[PBEsol] Co2 Cr1 (#8), at a pressure of 12 GPa: density of electronic states g(E) within roughly 0.2 eV on either side of the Fermi level = 1.254 states/eV per atom, spin polarization near E_F = 3.62 %, largest atomic spin magnetic moment = 0.338 Bohr magnetons
[WC] Nb1 W7 (#123): density of electronic states g(E) within roughly 0.2 eV on either side of the Fermi level = 0.380 states/eV per atom